| formula | space group | system | theory | remark | result |
|---|---|---|---|---|---|
| ZrSb | Cmcm, No. 63 | (001) slab | r2SCAN | perhaps lowered by a distortion | surface energy γ 0.86 J/m² |
| CaYPt4Si4 | P4mm, No. 99 | - | r2SCAN | - | bulk elastic modulus 151 GPa |
| CoGaSn | R-3m, No. 166 | (01-15) slab, nonmagnetic calculation | r2SCAN | - | surface energy γ 1.06 J/m² |
| NGO | R-3c, No. 167 | - | r2SCAN | 4f moments left out | magnetic moment 0.00 μB/atom |
| NaBa4Lu3H6O6 | Im-3m, No. 229 | - | r2SCAN | - | density 6.33 g/cm³; E_coh 4.77 eV/atom |
| MgAl2SiP4 | Pc, No. 7 | - | r2SCAN | - | magnetic moment 0.00 μB/atom |
| Y3Al | Cmcm, No. 63 | - | r2SCAN | - | maximum local magnetic moment 0.41 Bohr magnetons; magnetization 0.00 T; absolute spin polarisation at the Fermi level 0.00 %; energetic preference for ferromagnetism over the lowest-lying alternative ordering -92 meV per magnetic atom |
| Cs2TlVSe4 | Fddd, No. 70 | - | r2SCAN+rVV10 | - | volume per atom 37.9 Å³/atom |
| Zr36IrAl17C18 | Amm2, No. 38 | - | r2SCAN | - | density 5.53 g/cm³; E_coh 6.44 eV/atom; Fermi-level density of states 0.342 per eV per atom |
| HfFeAl | Imma | double counting: fixed, kelvin: 600, wavelength: 633 | r2SCAN+DMFT at 600 K with a fixed double counting, paramagnetic, from the conductivity under 0.5 eV | - | plasma energy from the DMFT conductivity integrated up to 0.5 eV 4.41 eV |
| BiMo2O6 | C2/c, No. 15 | - | r2SCAN | - | magnetic moment 0.00 μB/atom |
| PtSiS | Pca21, No. 29 | - | r2SCAN+rVV10 | - | magnetic moment 0.00 μB/atom |